Task: estimate the LDA (VWN) result for tetragonal PbRh2Cr (I4/mmm) (+2% biaxial strain in the (001) plane, other dimensions held).
Answer: net magnetization 0.00 μB/atom

Task: estimate the DFT-PBEsol result for rhombohedral TiIn2KCl6 (R3) (-1% uniaxial strain along [1-100]).
Answer: net magnetization 0.10 μB/atom

Q: What does HSE06+D3(BJ) give for FePtSe (P-3m1) (on the lattice of FeNiSe)?
A: The net magnetization is 1.13 μB/atom.

Task: estimate the DFT-PBEsol result for monoclinic Ni6Co2FeMn (P21/m).
Answer: net magnetization 1.28 μB/atom

Q: What does DFT-r2SCAN give for rhombohedral ZnMnSc6N2 (R32)?
A: The net magnetization is 0.45 μB/atom.

Task: estimate the DFT-r2SCAN result for TiMn2 (Fd-3m) (spins parallel).
Answer: net magnetization 0.77 μB/atom

Q: What does DFT-r2SCAN give for BaLaFeSnO6 (Pc) (spins alternating (001) planes)?
A: The net magnetization is 0.00 μB/atom.

Task: estimate the r2SCAN+rVV10 result for tetragonal Ni9Co2Pt (P4/mmm) (at 4 GPa).
Answer: net magnetization 0.90 μB/atom